We ran r2SCAN+rVV10 on a surface Al atom (bonded to 5 O, and to Cl of the adsorbate; 1.6 Å below the adsorbate-free surface's top heavy atom) beside reacted SiMe3Cl (split into C3H9Si (on O) and Cl (on Al)) on α-Al2O3 with a hydroxylated (1-102) facet carrying terminal OH at 4.1 nm⁻² and bridged OH at 4.1 nm⁻² (θ = 0.82 nm⁻²) (remark: other products may be lower) and found that its shortest Al–O bond is 1.79 Å, its d_max(Al–O) is 2.03 Å and its Al(surface)-Cl(adsorbate) bond distance is 2.31 Å.